Simulation summary

With HSE06 hybrid DFT, we obtain for Sr3Ga3N5 (P-1) a theoretical energy band gap of 2.55 eV.